Computed values

## NbSi₇C₈ [P-4m2], V_Si× (site 3 of 3), periodic cell with 64 atoms
HSE06 hybrid DFT results
density of states N(E) averaged over approximately EF ± 0.4 eV: 0.022 states/eV per atom

## AlB2-type ScB2 [P6/mmm], Cl substituting for B, 1 in 16
r2SCAN meta-GGA results
density of states N(E) averaged over approximately EF ± 0.4 eV: 0.237 states/eV per atom